Computed values

[rev-vdW-DF2] CH3C(CH)N on Al/Ni-terminated NiAl(110): sum of net atomic Bader charges over the adsorbate = -1.84 e, work function change upon adsorption at one adsorbate per 0.94 nm² = -0.60 eV, highest-frequency harmonic mode of the adsorbate = 3030 cm⁻¹